Calculated properties

crystal; symmetry; functional; result
Cu2NbGe; P4/mmm; r2SCAN; "copper electric field gradient (Vzz) -3.67 ×10²¹ V/m²; EFG asymmetry (Cu) 0.57; absolute value of the nuclear quadrupole coupling constant of copper 19.5 MHz; highest nuclear quadrupole resonance frequency of copper 10.3 MHz; niobium electric field gradient (Vzz) -4.11 ×10²¹ V/m²; EFG asymmetry (Nb) 0.00"
rhombohedral Pb3K4O8; R-3m, rhombohedral; r2SCAN shifted to the HSE06 gap; "refractive index perpendicular to the c axis at 589 nm 2.22; refractive index along the c axis at 589 nm 2.04"
YZn4; Cmcm; r2SCAN; "single-crystal elastic constant C11 95.8 GPa; single-crystal elastic constant C12 88.1 GPa; single-crystal elastic constant C13 76.3 GPa; single-crystal elastic constant C22 114 GPa; single-crystal elastic constant C23 53.6 GPa; single-crystal elastic constant C33 123 GPa"
tetragonal Mg2B24C; P-4n2, tetragonal; r2SCAN; E_form -0.16 eV atom⁻¹